Computed values

Crystal  Space group  Case  Functional  r2SCAN rms vibrational amplitude of Cu per Cartesian direction at 298 K [angstrom]
Cu2Te3  Pmma, No. 51  element: Cu  r2SCAN, harmonic  0.148